Computed values

| Compound | Case | Functional | Remark | Internuclear distance of the rhodium-hydrogen bond [Å] | Shortest Rh–Rh bond length [Å] | Largest bond length d(Rh–Rh) [Å] | Rh–N(ads) bond length [Å] |
|---|---|---|---|---|---|---|---|
| Rh(111) (clean surface) | surface Rh atom (bonded to H and 9 Rh, and to N of the adsorbate; 0.1 Å above the adsorbate-free surface's top heavy atom) beside the adsorbed product of the step NH2* → NH* + H* (earlier: NH2 is adsorbed alone), coverage 1.01 per nm² | r2SCAN+rVV10 | the product may have lower forms | 1.82 | 2.69 | 2.76 | 1.97 |